Simulation summary

1. monoclinic TaWO$_5$ in C2/c: r2SCAN+U density 8.67 g/cm3, formation energy with respect to competing phases 29 meV atom⁻¹
2. tetragonal ordered Mg$_{0.2}$Zn$_{0.8}$Te in I$\bar{4}$: r2SCAN+rVV10 shear modulus 22 GPa, E 57 GPa